Relaxed structures from a DFT study of the ligand transfer F* + AlCl(CH3)2 → CH3* + AlFCl(CH3), which hands CH3 to a top Ga atom (originally bonded to 3 N and 3 F) on GaN(0001), with three F for every four top Ga atoms

They can include metastable forms and reference structures, such as a clean host or a free molecule. Learned potentials proposed many of the starting structures, and made any amorphous part.

A slab (AlC2ClF12Ga64H18N64), relaxed in r2SCAN+rVV10 with the first 76 atoms held:
162
Lattice="12.7081 0 0 -6.3541 11.0056 0 0 0 27.5" pbc="T T F"
H 1.577 0.924 6
H 4.777 0.924 6
H 7.931 0.924 6
H 11.131 0.924 6
H 0 3.655 6
H 6.354 3.655 6
H -1.6 6.427 6
H 1.6 6.427 6
H 4.754 6.427 6
H 7.954 6.427 6
H -3.177 9.158 6
H 3.177 9.158 6
N 1.592 0.915 7.02
N 4.763 0.915 7.02
N 7.946 0.915 7.02
N 11.117 0.915 7.02
N 0 3.672 7.02
N 3.177 3.668 6.953
N 6.354 3.672 7.02
N 9.531 3.668 6.953
N -1.585 6.418 7.02
N 1.586 6.418 7.02
N 4.769 6.418 7.02
N 7.94 6.418 7.02
N -3.177 9.175 7.02
N 0 9.171 6.953
N 3.177 9.175 7.02
N 6.354 9.171 6.953
Ga 0 1.834 7.64
Ga 6.354 1.834 7.64
Ga 3.177 1.913 7.603
Ga 9.531 1.913 7.603
Ga -1.657 4.546 7.603
Ga 1.657 4.546 7.603
Ga 4.697 4.546 7.603
Ga 8.011 4.546 7.603
Ga -3.177 7.337 7.64
Ga 3.177 7.337 7.64
Ga 0 7.416 7.603
Ga 6.354 7.416 7.603
Ga -4.834 10.049 7.603
Ga -1.52 10.049 7.603
Ga 1.52 10.049 7.603
Ga 4.834 10.049 7.603
N 0 1.834 9.559
N 3.177 1.834 9.559
N 6.354 1.834 9.559
N 9.531 1.834 9.559
N -1.589 4.586 9.559
N 1.589 4.586 9.559
N 4.766 4.586 9.559
N 7.943 4.586 9.559
N -3.177 7.337 9.559
N 0 7.337 9.559
N 3.177 7.337 9.559
N 6.354 7.337 9.559
N -4.766 10.088 9.559
N -1.589 10.088 9.559
N 1.589 10.088 9.559
N 4.766 10.088 9.559
Ga 1.589 0.917 10.197
Ga 4.766 0.917 10.197
Ga 7.943 0.917 10.197
Ga 11.12 0.917 10.197
Ga 0 3.668 10.197
Ga 3.177 3.668 10.197
Ga 6.354 3.668 10.197
Ga 9.531 3.668 10.197
Ga -1.589 6.42 10.197
Ga 1.588 6.42 10.197
Ga 4.765 6.42 10.197
Ga 7.943 6.42 10.197
Ga -3.177 9.171 10.197
Ga 0 9.171 10.197
Ga 3.177 9.171 10.197
Ga 6.354 9.171 10.197
N 4.755 0.905 12.128
N 7.935 0.901 12.128
N 9.497 3.643 12.12
N 0.009 3.66 12.132
N 6.346 3.698 12.111
N -1.589 6.422 12.128
N 1.604 6.413 12.132
N 4.768 6.431 12.142
N 7.963 6.434 12.146
N 0.007 9.159 12.141
N 3.181 9.18 12.132
N 6.357 9.187 12.144
N 1.582 0.932 12.171
N 11.118 0.93 12.166
N 3.181 3.652 12.153
N -3.174 9.158 12.156
Ga 6.346 1.857 12.694
Ga -1.613 4.565 12.696
Ga -0.009 1.848 12.845
Ga 3.19 1.823 12.831
Ga 9.504 1.821 12.808
Ga 1.597 4.582 12.792
Ga 4.757 4.589 12.78
Ga 7.937 4.595 12.782
Ga -3.156 7.329 12.834
Ga 0.014 7.321 12.78
Ga 3.173 7.357 12.786
Ga 6.37 7.35 12.768
Ga -4.756 10.097 12.8
Ga -1.577 10.075 12.788
Ga 1.592 10.072 12.798
Ga 4.76 10.093 12.805
N 6.337 1.919 14.577
N -1.671 4.526 14.581
N 1.598 4.571 14.737
N 4.75 4.612 14.734
N 7.925 4.608 14.712
N 0.025 7.3 14.713
N 3.177 7.37 14.713
N 6.376 7.359 14.721
N -4.747 10.096 14.748
N -1.563 10.073 14.733
N 1.597 10.065 14.746
N 3.24 1.798 14.813
N 9.442 1.795 14.78
N -0.025 1.892 14.839
N -3.11 7.3 14.824
N 4.768 10.096 14.751
Ga 4.759 6.445 15.214
Ga 4.9 0.893 15.306
Ga 7.792 0.895 15.273
Ga 6.348 3.7 15.336
Ga 9.479 3.655 15.339
Ga -0.059 3.79 15.307
Ga -1.496 6.297 15.297
Ga 6.37 9.195 15.304
Ga 1.602 0.932 15.434
Ga 11.075 0.93 15.415
Ga 3.184 3.661 15.414
Ga 1.603 6.405 15.411
Ga 7.96 6.411 15.4
Ga 0.006 9.137 15.395
Ga -3.147 9.169 15.404
Ga 3.186 9.177 15.484
F 6.382 0.495 16.639
F -0.422 5.255 16.633
F 6.363 3.422 17.068
F 9.766 3.774 17.068
F 7.766 6.429 17.147
F 2.026 6.453 17.132
F 4.799 6.668 17.128
F 0.083 8.764 17.119
F 10.819 0.747 17.157
F 1.494 0.918 17.183
F 3.168 3.656 17.163
F -3.107 9.293 17.153
C 3.069 9.143 17.49
Cl 6.427 9.216 17.627
H 2.107 9.626 17.705
H 2.769 8.16 17.916
H 3.751 9.804 18.054
Al 4.719 7.956 18.283
C 4.621 7.535 20.137
H 3.765 6.886 20.337
H 5.522 7.004 20.452
H 4.522 8.427 20.758

A slab (AlC2ClF12Ga64H18N64), relaxed in r2SCAN+rVV10 with the first 76 atoms held:
162
Lattice="12.7081 0 0 -6.3541 11.0056 0 0 0 27.5" pbc="T T F"
H 1.577 0.924 6
H 4.777 0.924 6
H 7.931 0.924 6
H 11.131 0.924 6
H 0 3.655 6
H 6.354 3.655 6
H -1.6 6.427 6
H 1.6 6.427 6
H 4.754 6.427 6
H 7.954 6.427 6
H -3.177 9.158 6
H 3.177 9.158 6
N 1.592 0.915 7.02
N 4.763 0.915 7.02
N 7.946 0.915 7.02
N 11.117 0.915 7.02
N 0 3.672 7.02
N 3.177 3.668 6.953
N 6.354 3.672 7.02
N 9.531 3.668 6.953
N -1.585 6.418 7.02
N 1.586 6.418 7.02
N 4.769 6.418 7.02
N 7.94 6.418 7.02
N -3.177 9.175 7.02
N 0 9.171 6.953
N 3.177 9.175 7.02
N 6.354 9.171 6.953
Ga 0 1.834 7.64
Ga 6.354 1.834 7.64
Ga 3.177 1.913 7.603
Ga 9.531 1.913 7.603
Ga -1.657 4.546 7.603
Ga 1.657 4.546 7.603
Ga 4.697 4.546 7.603
Ga 8.011 4.546 7.603
Ga -3.177 7.337 7.64
Ga 3.177 7.337 7.64
Ga 0 7.416 7.603
Ga 6.354 7.416 7.603
Ga -4.834 10.049 7.603
Ga -1.52 10.049 7.603
Ga 1.52 10.049 7.603
Ga 4.834 10.049 7.603
N 0 1.834 9.559
N 3.177 1.834 9.559
N 6.354 1.834 9.559
N 9.531 1.834 9.559
N -1.589 4.586 9.559
N 1.589 4.586 9.559
N 4.766 4.586 9.559
N 7.943 4.586 9.559
N -3.177 7.337 9.559
N 0 7.337 9.559
N 3.177 7.337 9.559
N 6.354 7.337 9.559
N -4.766 10.088 9.559
N -1.589 10.088 9.559
N 1.589 10.088 9.559
N 4.766 10.088 9.559
Ga 1.589 0.917 10.197
Ga 4.766 0.917 10.197
Ga 7.943 0.917 10.197
Ga 11.12 0.917 10.197
Ga 0 3.668 10.197
Ga 3.177 3.668 10.197
Ga 6.354 3.668 10.197
Ga 9.531 3.668 10.197
Ga -1.589 6.42 10.197
Ga 1.588 6.42 10.197
Ga 4.765 6.42 10.197
Ga 7.943 6.42 10.197
Ga -3.177 9.171 10.197
Ga 0 9.171 10.197
Ga 3.177 9.171 10.197
Ga 6.354 9.171 10.197
N 4.755 0.906 12.128
N 7.936 0.9 12.129
N 9.495 3.643 12.123
N 0.009 3.662 12.131
N 6.348 3.7 12.113
N -1.587 6.421 12.126
N 1.609 6.416 12.136
N 4.767 6.428 12.138
N 7.965 6.435 12.147
N 0.006 9.159 12.139
N 3.179 9.173 12.132
N 6.356 9.181 12.148
N 1.581 0.931 12.17
N 11.117 0.936 12.162
N 3.178 3.65 12.154
N -3.173 9.162 12.152
Ga 6.346 1.858 12.692
Ga -1.614 4.565 12.695
Ga 3.188 1.821 12.833
Ga 9.504 1.822 12.81
Ga -0.007 1.851 12.842
Ga 1.597 4.585 12.793
Ga 4.754 4.591 12.781
Ga 7.937 4.599 12.788
Ga -3.151 7.333 12.829
Ga 0.016 7.323 12.779
Ga 6.364 7.337 12.77
Ga 3.183 7.352 12.802
Ga -4.754 10.096 12.795
Ga -1.576 10.076 12.788
Ga 1.591 10.07 12.798
Ga 4.752 10.098 12.789
N 6.337 1.918 14.576
N -1.674 4.526 14.581
N 1.596 4.577 14.738
N 4.745 4.606 14.726
N 7.924 4.619 14.725
N 0.025 7.302 14.71
N 6.369 7.343 14.726
N 3.194 7.363 14.736
N -4.75 10.091 14.748
N -1.562 10.075 14.73
N 1.597 10.061 14.746
N 4.759 10.105 14.728
N 3.233 1.789 14.821
N 9.443 1.794 14.787
N -0.021 1.897 14.831
N -3.097 7.31 14.809
Ga 6.358 9.191 15.224
Ga 4.9 0.89 15.307
Ga 7.791 0.891 15.273
Ga 6.343 3.697 15.325
Ga 9.479 3.656 15.344
Ga -0.06 3.793 15.307
Ga -1.494 6.299 15.293
Ga 4.764 6.427 15.297
Ga 1.594 0.924 15.448
Ga 11.085 0.932 15.407
Ga 3.18 3.656 15.402
Ga 1.602 6.412 15.416
Ga 7.974 6.428 15.399
Ga 0.004 9.136 15.395
Ga -3.146 9.169 15.412
Ga 3.189 9.176 15.482
F 6.39 0.513 16.643
F -0.433 5.245 16.634
F 6.352 3.459 17.066
F 9.749 3.756 17.076
F 1.938 6.544 17.142
F 7.926 6.636 17.145
F 0.058 8.804 17.125
F 6.089 9.114 17.138
F 10.908 0.741 17.161
F 1.414 0.87 17.187
F 3.137 3.655 17.154
F -3.103 9.369 17.151
C 3.117 9.201 17.49
Cl 4.916 6.308 17.613
H 2.097 9.554 17.702
H 2.981 8.214 17.977
H 3.701 9.991 18
Al 4.989 8.419 18.285
C 5.299 8.739 20.136
H 5.413 9.808 20.326
H 6.22 8.246 20.454
H 4.485 8.367 20.763

A slab (AlC2ClF12Ga64H18N64), relaxed in r2SCAN+rVV10 with the first 76 atoms held:
162
Lattice="12.7081 0 0 -6.3541 11.0056 0 0 0 27.5" pbc="T T F"
H 1.577 0.924 6
H 4.777 0.924 6
H 7.931 0.924 6
H 11.131 0.924 6
H 0 3.655 6
H 6.354 3.655 6
H -1.6 6.427 6
H 1.6 6.427 6
H 4.754 6.427 6
H 7.954 6.427 6
H -3.177 9.158 6
H 3.177 9.158 6
N 1.592 0.915 7.02
N 4.763 0.915 7.02
N 7.946 0.915 7.02
N 11.117 0.915 7.02
N 0 3.672 7.02
N 3.177 3.668 6.953
N 6.354 3.672 7.02
N 9.531 3.668 6.953
N -1.585 6.418 7.02
N 1.586 6.418 7.02
N 4.769 6.418 7.02
N 7.94 6.418 7.02
N -3.177 9.175 7.02
N 0 9.171 6.953
N 3.177 9.175 7.02
N 6.354 9.171 6.953
Ga 0 1.834 7.64
Ga 6.354 1.834 7.64
Ga 3.177 1.913 7.603
Ga 9.531 1.913 7.603
Ga -1.657 4.546 7.603
Ga 1.657 4.546 7.603
Ga 4.697 4.546 7.603
Ga 8.011 4.546 7.603
Ga -3.177 7.337 7.64
Ga 3.177 7.337 7.64
Ga 0 7.416 7.603
Ga 6.354 7.416 7.603
Ga -4.834 10.049 7.603
Ga -1.52 10.049 7.603
Ga 1.52 10.049 7.603
Ga 4.834 10.049 7.603
N 0 1.834 9.559
N 3.177 1.834 9.559
N 6.354 1.834 9.559
N 9.531 1.834 9.559
N -1.589 4.586 9.559
N 1.589 4.586 9.559
N 4.766 4.586 9.559
N 7.943 4.586 9.559
N -3.177 7.337 9.559
N 0 7.337 9.559
N 3.177 7.337 9.559
N 6.354 7.337 9.559
N -4.766 10.088 9.559
N -1.589 10.088 9.559
N 1.589 10.088 9.559
N 4.766 10.088 9.559
Ga 1.589 0.917 10.197
Ga 4.766 0.917 10.197
Ga 7.943 0.917 10.197
Ga 11.12 0.917 10.197
Ga 0 3.668 10.197
Ga 3.177 3.668 10.197
Ga 6.354 3.668 10.197
Ga 9.531 3.668 10.197
Ga -1.589 6.42 10.197
Ga 1.588 6.42 10.197
Ga 4.765 6.42 10.197
Ga 7.943 6.42 10.197
Ga -3.177 9.171 10.197
Ga 0 9.171 10.197
Ga 3.177 9.171 10.197
Ga 6.354 9.171 10.197
N 1.589 0.935 12.13
N 7.918 0.913 12.133
N 11.089 0.903 12.131
N -0.024 3.649 12.109
N 3.184 3.667 12.141
N 6.343 3.667 12.139
N 9.519 3.669 12.147
N -1.562 6.402 12.144
N 1.612 6.43 12.116
N -3.15 9.151 12.124
N 0.007 9.185 12.139
N 3.171 9.151 12.149
N 6.361 9.173 12.14
N 4.738 0.933 12.159
N 4.791 6.434 12.173
N 7.96 6.438 12.154
Ga -0.023 1.818 12.74
Ga 1.571 4.585 12.695
Ga -4.734 10.092 12.724
Ga 6.34 1.833 12.808
Ga 9.493 1.826 12.77
Ga 3.153 1.854 12.843
Ga -1.588 4.567 12.782
Ga 4.764 4.593 12.814
Ga 7.921 4.599 12.775
Ga -3.136 7.327 12.811
Ga 0.032 7.348 12.765
Ga 3.186 7.321 12.839
Ga 6.385 7.356 12.848
Ga -1.583 10.097 12.793
Ga 1.596 10.094 12.809
Ga 4.758 10.067 12.767
N 1.505 4.57 14.57
N -4.673 10.115 14.618
N -0.081 1.801 14.657
N 6.33 1.831 14.739
N 9.476 1.829 14.723
N 7.904 4.607 14.71
N 0.076 7.363 14.69
N -1.572 10.113 14.733
N 4.757 10.061 14.724
N -1.596 4.522 14.768
N 4.745 4.592 14.768
N -3.056 7.308 14.758
N 3.173 7.298 14.803
N 6.433 7.414 14.843
N 1.619 10.109 14.757
N 3.091 1.887 14.869
Ga 11.076 0.889 15.237
Ga 9.47 3.684 15.245
Ga 0.043 3.622 15.335
Ga -1.441 6.369 15.337
Ga -3.135 9.166 15.342
Ga 0.017 9.182 15.336
Ga 6.442 9.312 15.308
Ga 1.466 0.902 15.375
Ga 4.726 0.938 15.383
Ga 6.328 3.67 15.375
Ga 3.071 3.795 15.36
Ga 1.573 6.299 15.401
Ga 8.026 6.431 15.439
Ga 3.171 9.137 15.407
Ga 7.896 0.92 15.462
Ga 4.793 6.428 15.478
F -6.006 10.83 16.642
F 2.731 5.21 16.685
F -0.143 5.736 16.663
F 1 2.898 16.759
F 8.698 6.024 17.031
F 10.76 1.107 17.141
F 6.528 3.537 17.13
F -3.561 9.131 17.053
F 0.009 9.086 17.103
F 4.725 0.923 17.153
F 9.513 3.364 17.155
F 5.284 6.375 17.163
H 6.748 0.419 17.485
C 7.741 0.899 17.497
Cl 3.419 9.081 17.565
H 7.402 1.808 18.035
H 8.255 0.144 18.12
Al 9.479 1.87 18.061
C 9.777 2 19.94
H 10.756 2.437 20.149
H 9.747 1.019 20.421
H 9.026 2.629 20.423

A slab (CF11Ga64H15N64), relaxed in r2SCAN+rVV10 with the first 76 atoms held:
155
Lattice="12.7081 0 0 -6.3541 11.0056 0 0 0 27.5" pbc="T T F"
H 1.577 0.924 6
H 4.777 0.924 6
H 7.931 0.924 6
H 11.131 0.924 6
H 0 3.655 6
H 6.354 3.655 6
H -1.6 6.427 6
H 1.6 6.427 6
H 4.754 6.427 6
H 7.954 6.427 6
H -3.177 9.158 6
H 3.177 9.158 6
N 1.592 0.915 7.02
N 4.763 0.915 7.02
N 7.946 0.915 7.02
N 11.117 0.915 7.02
N 0 3.672 7.02
N 3.177 3.668 6.953
N 6.354 3.672 7.02
N 9.531 3.668 6.953
N -1.585 6.418 7.02
N 1.586 6.418 7.02
N 4.769 6.418 7.02
N 7.94 6.418 7.02
N -3.177 9.175 7.02
N 0 9.171 6.953
N 3.177 9.175 7.02
N 6.354 9.171 6.953
Ga 0 1.834 7.64
Ga 6.354 1.834 7.64
Ga 3.177 1.913 7.603
Ga 9.531 1.913 7.603
Ga -1.657 4.546 7.603
Ga 1.657 4.546 7.603
Ga 4.697 4.546 7.603
Ga 8.011 4.546 7.603
Ga -3.177 7.337 7.64
Ga 3.177 7.337 7.64
Ga 0 7.416 7.603
Ga 6.354 7.416 7.603
Ga -4.834 10.049 7.603
Ga -1.52 10.049 7.603
Ga 1.52 10.049 7.603
Ga 4.834 10.049 7.603
N 0 1.834 9.559
N 3.177 1.834 9.559
N 6.354 1.834 9.559
N 9.531 1.834 9.559
N -1.589 4.586 9.559
N 1.589 4.586 9.559
N 4.766 4.586 9.559
N 7.943 4.586 9.559
N -3.177 7.337 9.559
N 0 7.337 9.559
N 3.177 7.337 9.559
N 6.354 7.337 9.559
N -4.766 10.088 9.559
N -1.589 10.088 9.559
N 1.589 10.088 9.559
N 4.766 10.088 9.559
Ga 1.589 0.917 10.197
Ga 4.766 0.917 10.197
Ga 7.943 0.917 10.197
Ga 11.12 0.917 10.197
Ga 0 3.668 10.197
Ga 3.177 3.668 10.197
Ga 6.354 3.668 10.197
Ga 9.531 3.668 10.197
Ga -1.589 6.42 10.197
Ga 1.588 6.42 10.197
Ga 4.765 6.42 10.197
Ga 7.943 6.42 10.197
Ga -3.177 9.171 10.197
Ga 0 9.171 10.197
Ga 3.177 9.171 10.197
Ga 6.354 9.171 10.197
N 4.764 0.932 12.119
N 7.94 0.906 12.147
N -0.014 3.626 12.114
N 3.188 3.667 12.123
N 6.349 3.711 12.141
N -1.558 6.396 12.143
N 1.609 6.435 12.115
N 4.759 6.424 12.131
N 7.978 6.429 12.146
N -3.182 9.148 12.127
N -0.014 9.165 12.137
N 3.163 9.179 12.14
N 6.343 9.185 12.143
N 1.607 0.925 12.161
N 11.114 0.925 12.177
N 9.499 3.655 12.166
Ga 6.351 1.867 12.725
Ga 1.574 4.579 12.684
Ga 6.358 7.326 12.728
Ga -1.611 10.097 12.747
Ga 0.013 1.818 12.845
Ga 9.511 1.825 12.839
Ga 3.201 1.859 12.814
Ga -1.589 4.543 12.772
Ga 4.74 4.601 12.819
Ga 7.933 4.611 12.834
Ga -3.122 7.328 12.813
Ga 0.031 7.332 12.783
Ga 3.187 7.354 12.809
Ga -4.749 10.087 12.772
Ga 1.568 10.067 12.807
Ga 4.736 10.088 12.805
N 6.348 1.923 14.628
N 1.537 4.585 14.55
N -1.664 10.129 14.648
N -1.592 4.473 14.695
N 0.087 7.337 14.747
N 6.359 7.324 14.655
N 3.189 7.37 14.734
N -4.762 10.068 14.717
N 0.04 1.793 14.82
N 3.262 1.897 14.789
N 4.7 4.612 14.772
N 7.911 4.672 14.831
N -3.02 7.294 14.766
N 1.517 10.044 14.766
N 4.732 10.062 14.778
N 9.459 1.792 14.852
Ga 6.36 9.146 15.124
Ga 4.848 0.907 15.314
Ga 7.786 0.869 15.27
Ga -1.423 6.298 15.323
Ga 1.663 6.334 15.304
Ga 7.993 6.573 15.323
Ga -0.155 9.173 15.333
Ga 1.727 0.904 15.402
Ga 11.122 0.896 15.417
Ga 0.082 3.683 15.392
Ga 6.298 3.717 15.37
Ga 9.499 3.676 15.4
Ga 3.041 3.764 15.414
Ga 4.74 6.436 15.408
Ga -3.154 9.164 15.54
Ga 3.125 9.151 15.556
F 6.262 0.3 16.622
F 1.606 2.986 16.646
F -0.202 5.42 16.636
F 2.734 5.453 16.662
F -4.566 8.053 16.66
F -1.442 8.609 16.709
F -3.455 10.967 16.708
F 6.019 3.337 17.077
F 9.614 3.96 17.14
F 5.257 6.74 17.077
F 11.269 0.817 17.177
C 2.948 9.15 17.497
H 1.985 8.724 17.798
H 3.012 10.163 17.9
H 3.734 8.546 17.951
